Calculated properties

Task: estimate the SG4 result for a (11-20)-oriented surface of trigonal HgMg<sub>2</sub>Te<sub>4</sub>Zn in P3m1, #156 (9.0 Å thick).
Answer: conduction band minimum below the vacuum level 3.67 eV